Simulation summary

When a C atom (bonded to 2 O and C) of intact adsorbed EtCOOH on clean anatase TiO2(101) (adsorbate coverage of 0.86 per nm²) is calculated with PBEsol ΔSCF on r²SCAN+rVV10 geometries (remark: less sure, as electrons probably drifted into a level that the hole pulls down), the C 1s core ionization energy (relative to the vacuum level of the surface with no adsorbate, calibrated using one experimental peak) is 294.53 eV.
We ran r²SCAN on a Zn atom (bonded to 4 O; 2.75 Å from the defect) at an O vacancy (charge +2; the missing O was bonded to 1 In and 3 Zn; nearest metals Zn at 2.3 Å, In at 2.4 Å, Zn at 2.8 Å, Zn at 2.9 Å and Zn at 3.0 Å) in a-In-Zn-O (cation ratio In:Zn = 1:2) (remark: such values missed their lab check; a learned potential made the glass) and found that its ⁶⁷Zn quadrupolar coupling constant C_Q is 42.8 MHz and its EFG asymmetry parameter η is 0.47.